InAl2P2As(010) surface (Cm), 6.0 Å thick / MVS / ionization potential 5.89 eV
BaN3Cl(010) surface (P21/m), 8.9 Å thick / DFT-PBEsol / ionization potential 5.70 eV
ZrBrCl, neutral Zr vacancy (V(Zr)) in a sheet, 36-atom supercell / HISS (remark: doubtful) / ionization potential 5.19 eV
Al2GeS(110) surface (I-42d), 3.9 Å thick / EV93 / ionization potential 4.86 eV
molybdenum dichloride dioxide, two-dimensional structure / LAK / ionization potential 8.57 eV
Cs2PbSn2Te4(010) surface (C2/m), 6.6 Å thick / DFT (r2SCAN) / ionization potential 4.23 eV
CdHgS2 (Pmc21), (010) surface, 14.3 Å film / vdW-DF3-opt2 / ionization potential 5.95 eV
Rb2WF4Cl2(010) surface (C2/m), 9.2 Å thick / DFT (r2SCAN) / ionization potential 2.81 eV
Cd6SSe5(10-10) surface (P31m), 6.4 Å thick / DFT-PBEsol / ionization potential 5.89 eV
GdLuO3(001) surface (Pnma), 11.2 Å thick / DFT-PBEsol / ionization potential 5.01 eV
Ga2Al2BAs5 (R3m), (11-20) surface, 5.8 Å film / r2SCAN+rVV10 / ionization potential 4.91 eV
ordered Cd0.8Hg0.2Te(100) surface (I-4m2), 4.6 Å thick / rev-vdW-DF2 / ionization potential 5.35 eV
SrRh2O6(11-20) surface (P-31m), 5.2 Å thick / r2SCAN+D3(BJ)-ATM / ionization potential 5.67 eV
LiO2Cl, Br at the Cl position (Br(Cl)) in a sheet, sublattice concentration 1/8 / MS2 (remark: doubtful) / ionization potential 5.43 eV
scandium(III) sulfide(100) surface (Fddd), 3.7 Å thick / GAM / ionization potential 6.07 eV
LiRhS2(10-10) surface (P-3m1), 12.4 Å thick / hybrid DFT (HSE06) / ionization potential 6.04 eV
NiGaO3(001) surface (R-3), 8.8 Å thick / HSE03 / ionization potential 6.56 eV
zinc molybdate, Cd at the Zn position (Cd(Zn)) in a sheet, sublattice concentration 1/6 / N12 (remark: doubtful) / ionization potential 7.61 eV
BaGaSnH(11-20) surface (P3m1), 11.3 Å thick / DFT-PBEsol / ionization potential 3.79 eV
CaPb2Br6, S at the Br position (S(Br)) (next to 3 Pb) in a sheet, sublattice concentration 1/18 / DFT (r2SCAN) / ionization potential 7.03 eV
Mg2TaN3(010) surface (C2/m), 13.9 Å thick / HISS+SOC / ionization potential 5.31 eV
dimagnesium carbide(111) surface (Fm-3m), 12.5 Å thick / DFT-PBEsol / ionization potential 3.02 eV
SrMoF6(110) surface (Fm-3m), 9.2 Å thick / hybrid DFT (HSE06) / ionization potential 5.70 eV
silver selenate(001) surface (Fddd), 15.7 Å thick / r2SCAN+D3(BJ) / ionization potential 6.45 eV